Computed values

layered hexagonal (held flat) Al0.67Sc0.33N with B on 8.33% of the cation sites, clamped to the wurtzite phase's (0001) plane at +1% biaxial strain, one quasi-random Al28Sc16B4N48 cell by r²SCAN+rVV10 => volume per cation 21.16 Å^3, unit-cell c/a ratio 1.388, σ$_∥$ (mean in-plane stress, tensile positive) -8.6 GPa
a-In–Ga–Zn–O with cation ratio In:Ga:Zn = 1:2:1, O atom (bonded to 1 In and 2 Ga; 2.76 Å from the defect) at interstitial H (charge -1; as a hydroxyl; nearest metals Ga at 2.3 Å, Zn at 2.3 Å, In at 2.6 Å, Ga at 2.8 Å and Ga at 3.0 Å) by LAK on r²SCAN geometries (remark: such values missed their lab check; a learned potential made the glass; it may ionize in a larger cell; metals trap two of the electrons, and in HSE06 such forms are almost never as stable as charge +1) => oxygen-17 quadrupolar coupling C_Q 6.18 MHz
SiO2 [P3121], α-quartz structure, in tension along [0001], other stresses relaxed by r²SCAN => tensile stress (true) at 13.8% extension 15.0 GPa, tensile stress (true) at 15% extension 17.0 GPa, tensile stress (true) at 17.5% extension 21.3 GPa, tensile stress (true) at 20% extension 25.7 GPa, tensile stress (true) at 22.5% extension 30.6 GPa, tensile stress (true) at 25% extension 35.7 GPa
Nb in place of one Al atom in the top plane of the Al-terminated RuAl(100) surface by RPBE on rescaled rev-vdW-DF2 geometries (remark: the same calculation in rev-vdW-DF2 missed its lab check on pure metals; run without spin, though it may be magnetic) => Nb_Al defect formation energy with chemical potentials from solid Nb and solid Al 0.86 eV, seg. energy (ref. like site at depth 5.8 Å, negative favors this site) 1.06 eV